DFT results

According to LAK on r²SCAN geometries, an O atom (neighbours Zn at 2.05 Å (which has 4 O), In at 2.17 Å (5 O), In at 2.19 Å (3 O), In at 2.30 Å (6 O); 2.94 Å from the defect) at an O vacancy (charge 0; the missing O was bonded to 2 In and 1 Zn; nearest metals In at 1.8 Å, Zn at 2.2 Å, In at 2.5 Å, Ga at 3.3 Å and In at 3.6 Å) in low-density amorphous InGaZnO4 (4.75 g/cm³) (remark: such values missed their lab check; a learned potential made the glass; includes a lasting rearrangement of the glass) has an electric quadrupole coupling constant C_Q of the O-17 nucleus of -2.50 MHz and an electric-field-gradient (EFG) asymmetry η of 0.41.